Calculated properties

Task: estimate the DFT (PBEsol) result for a Ga-for-Zn substitution (GaZn) in tetragonal ZnPtY2 (#123) (with 25% gallium).
Answer: near-Fermi-level density of states (DOS, window half-width ≈ 0.4 eV) 0.593 states/eV per atom

Q: What does DFT (PBE) give for the (010) surface of MnP-type PdGe (Pnma) (5.4 Å film)?
A: The near-Fermi-level density of states (DOS, window half-width ≈ 0.4 eV) is 0.445 states/eV per atom.

Task: estimate the revPBE result for a neutral C interstitial (C_i) in tetragonal NbTa2C3 (#139) (periodic cell with 30 atoms).
Answer: near-Fermi-level density of states (DOS, window half-width ≈ 0.4 eV) 0.330 states/eV per atom

Q: What does DFT (PBEsol) give for a Cu-for-Li substitution (CuLi) in stage-1 LiC6 ((0001)-oriented, in-plane biaxial strain of -3%, 1 of 6 sites doped)?
A: The near-Fermi-level density of states (DOS, window half-width ≈ 0.4 eV) is 0.161 states/eV per atom.

Q: What does DFT (PBE) give for Mn substituting for Ta in TaFe2 (P63/mmc) (1 in 12)?
A: The near-Fermi-level density of states (DOS, window half-width ≈ 0.4 eV) is 1.247 states/eV per atom, the spin polarization near the Fermi level is -10.15 %, the total magnetization of the cell is 31.73 μ_B and the max. atomic spin moment ms is 3.106 μ_B.

Task: estimate the DFT (PBE) result for an Al-for-Ni substitution (Al_Ni) (site 2 of 3) in monoclinic Ni3Co4VSi4 (#6) (1/6 substitution).
Answer: near-Fermi-level density of states (DOS, window half-width ≈ 0.4 eV) 0.752 states/eV per atom

Q: What does DFT (PBEsol) give for a Ru-for-Fe substitution (RuFe) in ilmenite FeTiO3 (#148) (1/8 substitution)?
A: The near-Fermi-level density of states (DOS, window half-width ≈ 0.4 eV) is 0.342 states/eV per atom, the spin polarization near the Fermi level is -95.12 %, the total magnetization of the cell is 28 μ_B and the max. atomic spin moment ms is 3.309 μ_B.

Q: What does DFT (PBE) give for orthorhombic MnNb2HfP2 (#31)?
A: The near-Fermi-level density of states (DOS, window half-width ≈ 0.4 eV) is 0.542 states/eV per atom, the spin polarization near the Fermi level is 4.34 % and the max. atomic spin moment ms is 2.329 μ_B.